DFT results

When S_O-Nb_Hf in monoclinic HfO₂ [P2₁/c] (minimum-energy configuration at every charge state) is calculated with DFT-HSE06 (remark: not checked against measurements), the transition level ε(0/-) measured from the VBM is 4.27 eV, the dε(0/-1)/dP, referenced to the VBM is 13 meV/GPa and the d(EC − ET)/dp, 0/-1 level is -13 meV/GPa.
When the point defect V_Sc in cubic Sc₂O₃ [Ia3̄] (at the Sc site with 6 O neighbors (average distance 2.12 Å), spin moment 1 μB in the +2 charge state and 0 μB in the +1 charge state) is calculated with HISS (remark: the same atoms are lower as another defect; the spin is unsure; may be a broken-symmetry spin state; this method missed its lab check), the transition level ε(2+/+) measured from the VBM is 1.27 eV and the transition level ε(2+/+) measured down from the CBM is 5.38 eV.
We ran DFT-r2SCAN on Zn_Si-Te_Si in c-Si (minimum-energy configuration at every charge state) (remark: one charge would lose its carrier to a band) and found that its transition level ε(+/0) measured from the VBM is -0.11 eV, its dε(+1/0)/dP, referenced to the VBM is -5 meV/GPa and its d(EC − ET)/dp, +1/0 level is -13 meV/GPa.
We ran r2SCAN+rVV10 with HSE06 band edges + a polaron self-interaction correction on the point defect Re_Mg in tetragonal Mg1 Se2 Zn1 [P4̄m2] (chemically ordered alloy) (remark: spin-orbit coupling matters here, and is left out; less sure for a partly filled d or f shell; the host's gap may be too narrow) and found that its transition level ε(+/0) measured from the VBM is 2.09 eV and its transition level ε(+/0) measured down from the CBM is 0.85 eV.
We ran DFT-r2SCAN on an interstitial metal atom, Zr, in a-SiN:H with hydrogen concentration of 20 at.% (lowest-energy site per supercell, averaged over supercells) (remark: not checked against measurements; the glass is a bond-switching model; the guest binds to a flaw of the glass in some cells) and found that its transition level ε(2+/0) measured from the VBM is 1.55 eV.
We ran HISS on Hᵢ-W_Hf in Hf1 O4 Zr1 [Pc] (μ_tot(q = -2) = 1 μB, μ_tot(q = -3) = 0 μB, q = -3 in a metastable atomic configuration) (remark: this method missed its lab check) and found that its transition level ε(2-/3-) measured from the VBM is 6.08 eV and its transition level ε(2-/3-) measured down from the CBM is 0.41 eV.
We ran HISS on the point defect Nᵢ in wurtzite AlN (spin magnetic moments of 1 and 2 μB in charge states +2 and +1, respectively) (remark: this method missed its lab check) and found that its transition level ε(2+/+) measured from the VBM is 0.80 eV and its transition level ε(2+/+) measured down from the CBM is 5.82 eV.
We ran r2SCAN+rVV10 + spin-orbit coupling on an adatom of F on free-standing monolayer SnSe (puckered) (remark: one charge is never the lowest in HSE06 (negative U); such values missed their lab check) and found that its transition level ε(+/0) measured from the VBM is 0.32 eV, its transition level ε(+/0) measured down from the CBM is 0.98 eV, its ε(+1/0) − E_vac is -4.33 eV, its transition level ε(0/-) measured from the VBM is 0.31 eV, its transition level ε(0/-) measured down from the CBM is 0.99 eV and its ε(0/-1) − E_vac is -4.33 eV.
We ran DD-r2SCAN on the point defect Ag_Si in 3C-SiC [F4̄3m] (minimum-energy configuration at every charge state) (remark: the spin is unsure; not checked against measurements) and found that its transition level ε(0/-) measured from the VBM is 1.81 eV, its dε(0/-1)/dP, referenced to the VBM is 4 meV/GPa and its d(EC − ET)/dp, 0/-1 level is -5 meV/GPa.
We ran DD-RSH-CAM + a hydrogenic model with r2SCAN's band mass on Te on As's site in In3AlAs4 [P-43m] (an ordered alloy) (remark: spin-orbit coupling matters here, and is left out; this method missed its lab check) and found that its transition level ε(+/0) measured from the VBM is 1.15 eV and its transition level ε(+/0) measured down from the CBM is 0.00 eV.
When Nᵢ-As_N in wurtzite GaN (spin magnetic moments of 0 and 1 μB in charge states +3 and +2, respectively) is calculated with HISS (remark: it has rearranged away from the named sites; one charge is never the lowest (negative U); this method missed its lab check), the transition level ε(3+/2+) measured from the VBM is 1.94 eV and the transition level ε(3+/2+) measured down from the CBM is 2.12 eV.
When single Cr adatom on a freestanding 1T-SnS₂ monolayer is calculated with DFT-HSE06 (remark: at one charge the adatom has sunk in, nearly as a split interstitial; such values missed their lab check), the transition level ε(2+/+) measured from the VBM is 0.53 eV, the transition level ε(2+/+) measured down from the CBM is 1.99 eV and the ε(+2/+1) − E_vac is -6.91 eV.